First-principles data

a-HfO2 (6.7 OH/nm²), trichloro(cyclopentadienyl)hafnium adsorbed on a full inhibitor layer of acetic acid (bound by AcOH + OH* → C2H3O2* + H2O; 6.7 per nm²), 1.19 nm² cell; transition-state theory on r²SCAN+rVV10 (remark: not checked against measurements; one patch of a glass that a learned potential made; with estimated vibrations); Arrhenius activation energy of molecular desorption at 250 °C 1.06 eV; log10 of the pre-exponential factor for molecular desorption in s⁻¹ at 250 °C 19.8; base-10 logarithm of the rate constant for desorption of the intact molecule in s⁻¹ at 150 °C 7.1; base-10 logarithm of the rate constant for desorption of the intact molecule in s⁻¹ at 250 °C 9.6; base-10 logarithm of the rate constant for desorption of the intact molecule in s⁻¹ at 350 °C 11.2